InAl2NAs2 (space group P3m1), -1.5% biaxial strain in the (0001) plane / r2SCAN (remark: without LO-TO splitting) / highest phonon wavenumber at q = 0 (without LO–TO splitting): 696 1/cm
Mo2Ru4RhAl (space group No. 166) / PBEsol / density of electronic states g(E) within roughly 0.2 eV on either side of the Fermi level: 0.504 states/eV per atom / Hill shear modulus: 113.3 GPa / E_VRH: 299.0 GPa / C11: 486.0 GPa / C12: 240.4 GPa / C13: 142.9 GPa
InScB2As4 (space group I-42m) / r2SCAN / D_calc: 5.123 g cm⁻³ / mean NN distance: 2.248 Å / cell parameter a: 4.999 Å / length of lattice vector c: 12.48 Å / average distance from the As site to its 2 nearest neighbors: 2.118 Å
HgGa2S2Se2 (space group C2), +3% shear strain between [100] and [010] / PBEsol / calculated smallest direct gap: 1.156 eV